Simulation summary

TASK gives an O vacancy with 2 La in place of 2 Hf beside it near the interface of monoclinic HfO2(001) on amorphous SiO2 (0.7 Å into the monoclinic HfO2 from interface 1) (remark: one site in one model; one charge is only metastable; the same calculation in HSE06 missed its lab check) a (+2/+1) charge transition level above the VBM of monoclinic HfO₂ of -0.24 eV, a (+2/0) charge transition level above the VBM of monoclinic HfO₂ of -0.51 eV and a (+1/0) charge transition level above the VBM of monoclinic HfO₂ of -0.78 eV.